DFT results

Within optB88-vdW//rev-vdW-DF2, cyclic C(CH₂CH₃)(O)CHCHCHCH adsorbed on the Ru(101̄5) surface (remark: the same calculation in rev-vdW-DF2 missed its lab check) is found to have an E_form (ref. CH₄(g), H₂O(g), H₂(g)) of 4.94 eV.
interstitial F in amorphous In-Ga-Zn-O with an In:Ga:Zn atomic ratio of 1:1:4 (mean over sites, EF = E_CBM, vs. ½F₂) was studied in r²SCAN (remark: a learned potential made the glass; not checked against measurements), where its defect formation energy, q = -1 equals -3.12 eV.
a single absorbed water molecule in amorphous InGaZnO₄ (as H2O or 2 OH) (at a site beside a void where it rests at charge 0 as two hydroxyls, with O bonded to Zn at 2.03 Å, Zn at 2.20 Å, In at 2.29 Å, and O bonded to In at 2.18 Å, In at 2.19 Å, Fermi level at the conduction band minimum, against water vapour) was studied in HISS (remark: a learned potential made the glass; not checked against measurements, and a related check on crystals missed; without dispersion; one site in one model), where its defect formation energy, q = 0 equals -1.31 eV.
near-interface oxygen vacancy in a-La₂O₃/a-HfO₂ (3.5 Å inside amorphous La₂O₃ from interface 2, site with 4 bonds to La, EF set at EV of amorphous La₂O₃, exchange with O₂ molecules) was studied in HISS (remark: one site in one model; includes a wider rearrangement of the stack; not converged with the cell's size; not checked against measurements), where its formation energy (q = 0) equals 6.32 eV.
Within r²SCAN+rVV10//rev-vdW-DF2, cyclic CH₂CH₂CHCHCH adsorbed on the Cu(111) surface (remark: the same calculation in rev-vdW-DF2 missed its lab check) is found to have a formation energy relative to CH₄(g) and H₂(g) of 5.44 eV.
Si(CH₃)(OH)/Mo(110) was studied in r²SCAN+rVV10//rev-vdW-DF2 (remark: the same calculation in rev-vdW-DF2 missed its lab check), where its formation energy w.r.t. CH₄(g) + SiH₄(g) + H₂O(g) + H₂(g) equals -2.21 eV.
Within r²SCAN+rVV10//rev-vdW-DF2, Mo(N(CH3)2)(NH3) adsorbed on Mo/N-terminated β-Mo2N(001) (remark: the same calculation in rev-vdW-DF2 missed its lab check) is found to have a formation energy taking Mo(s), CH₄(g), NH₃(g) and H₂(g) as the reference states of 1.08 eV.
PH2 adsorbed on Si-terminated CoSi2(111) was studied in RPBE//rev-vdW-DF2 (remark: the same calculation in rev-vdW-DF2 missed its lab check), where its formation energy relative to PH₃(g) and H₂(g) equals -0.59 eV.
Ni(PF₃)₃(ads) on (Al,Ni)-terminated NiAl(110) with Al(CH₃)(ads) already present at 4.9 nm⁻² (cell cross-section 1.64 nm^2) was studied in RPBE//rev-vdW-DF2 (remark: the same calculation in rev-vdW-DF2 missed its lab check on clean surfaces), where its formation energy taking Ni(s), HF(g), PH₃(g) and H₂(g) as the reference states equals -2.82 eV and its weakening of adsorption relative to the clean surface (positive if weaker) equals 1.23 eV.
an interstitial O2 molecule in amorphous In-Ga-Zn oxide (In:Ga:Zn = 2:1:1) (mean over sites beside voids, Fermi level at the conduction band minimum, against O2 gas) was studied in HSE06 (relaxed in HSE06) (remark: a learned potential made the glass; not checked against measurements, and a related check on crystals missed; without dispersion), where its defect formation energy, q = 0 equals 1.11 eV, its defect formation energy, q = -1 equals 0.49 eV and its defect formation energy, q = -2 equals 0.01 eV.
CHCHCHCCCHO/Rh(211) was studied in optB88-vdW//rev-vdW-DF2 (remark: the same calculation in rev-vdW-DF2 missed its lab check), where its E_form (ref. CH₄(g), H₂O(g), H₂(g)) equals 6.03 eV.
Within HSE06, interstitial F in amorphous In-Ga oxide (In:Ga = 1:5) (at a site where it rests at charge -1 as a fluoride ion, with F bonded to Ga at 1.99 Å, In at 2.20 Å, Fermi level at the conduction band minimum, against ½F2) (remark: a learned potential made the glass; not checked against measurements; one site in one model) is found to have a defect formation energy, q = -1 of -3.63 eV.
CHCHCHCHCHO adsorbed on Ir(111) was studied in optB88-vdW//rev-vdW-DF2 (remark: the same calculation in rev-vdW-DF2 missed its lab check; some starts fell apart, so it may be short-lived), where its E_form (ref. CH₄(g), H₂O(g), H₂(g)) equals 4.51 eV.
OH on Si-terminated tetragonal MoSi₂(112) in the presence of preadsorbed oxygen (14.5 × 10¹⁴ atoms/cm²) (cell cross-section 1.24 nm^2) was studied in RPBE//rev-vdW-DF2 (remark: the same calculation in rev-vdW-DF2 missed its lab check on clean surfaces; the surface itself rearranges; the layer rearranges into a lower form than its reference; the layer has a lower arrangement that the search missed; may include a further rebuilding of the surface), where its formation energy relative to H₂O(g) and H₂(g) equals -0.55 eV and its weakening of adsorption relative to the clean surface (positive if weaker) equals 0.54 eV.
cyclo[CH(SiCl)CHCHCHCH]/TiSi(210) (Si termination, b < c < a) was studied in RPBE//rev-vdW-DF2 (remark: the same calculation in rev-vdW-DF2 missed its lab check), where its formation energy w.r.t. HCl(g) + SiH₄(g) + CH₄(g) + H₂(g) equals 5.74 eV.
an interstitial N2 molecule in amorphous In-Zn oxide (In:Zn = 1:3) (at a site beside a void where it rests at charge 0 as an N2 molecule, with N bonded to Zn at 2.50 Å, and N bonded to no metal, Fermi level at the conduction band minimum, against N2 gas) was studied in r²SCAN (remark: a learned potential made the glass; not checked against measurements; without dispersion; one site in one model), where its defect formation energy, q = 0 equals 1.03 eV.
the Cl_O defect in a-In-Zn-O (In/Zn = 5/1) (threefold O site in the pristine host with Zn at 1.93 Å and In at 2.10 and 2.14 Å, EF = EC, ½Cl₂ and ½O₂ as references) was studied in DD-PBE0 (remark: a learned potential made the glass; not checked against measurements; one site in one model), where its defect formation energy, q = +1 equals 0.70 eV.
Within rev-vdW-DF2, RuCl2(CO)2 adsorbed on Al-terminated RuAl(100) (remark: this method missed its lab check) is found to have a formation energy referenced to solid Ru and gas-phase CH₄, H₂O, HCl and H₂ of -0.48 eV.
Within DD-PBE0, interstitial molecular O₂ in amorphous gallium zinc oxide (Ga:Zn = 1:2) (site next to a void, relaxing at q = 0 to triplet O₂ with no O–metal bonds, Fermi level at the CBM, referenced to gas-phase O₂) (remark: a learned potential made the glass; not checked against measurements, and a related check on crystals missed; without dispersion; one site in one model; includes a lasting rearrangement of the glass) is found to have a defect formation energy, q = -1 of -0.93 eV and a defect formation energy, q = -2 of -1.91 eV.
atomic Si adsorbed on Ru/Si-terminated CsCl-type RuSi(110) was studied in r²SCAN+rVV10//rev-vdW-DF2 (remark: the same calculation in rev-vdW-DF2 missed its lab check), where its formation energy relative to SiH₄(g) and H₂(g) equals 0.08 eV.
W(C₂H₅)F/W(110) was studied in optB88-vdW//rev-vdW-DF2 (remark: the same calculation in rev-vdW-DF2 missed its lab check), where its formation energy taking W(s), CH₄(g), HF(g) and H₂(g) as the reference states equals -0.16 eV.
Within RPBE//rev-vdW-DF2, N(CH₃)₂ on the Hf/N-terminated (100) surface of HfN (remark: the same calculation in rev-vdW-DF2 missed its lab check; the program warned about an electronic state) is found to have an E_form (ref. CH₄(g), NH₃(g), H₂(g)) of 1.51 eV.
interstitial H near the interface of amorphous SiO2 on amorphous InGaZnO4 (3.5 Å into the amorphous InGaZnO4 from interface 1, bonded to 1 O at charge +1, bonded to 1 Ga at charge -1, Fermi level at the VBM of amorphous InGaZnO4, against H2 molecules) was studied in r²SCAN (remark: one site in one model; its depth differs with its charge; not checked against measurements), where its formation energy (q = -1) equals 3.02 eV.
one added water molecule (whole or as two hydroxyls) in amorphous In-Zn oxide (In:Zn = 1:2) (at a site beside a void where it rests at charge 0 as two hydroxyls, with O bonded to Zn at 2.02 Å, In at 2.15 Å, In at 2.26 Å, and O bonded to Zn at 2.01 Å, Zn at 2.04 Å, In at 2.16 Å, Fermi level at the conduction band minimum, against water vapour) was studied in HSE06 (remark: a learned potential made the glass; not checked against measurements, and a related check on crystals missed; without dispersion; one site in one model), where its defect formation energy, q = 0 equals -0.81 eV.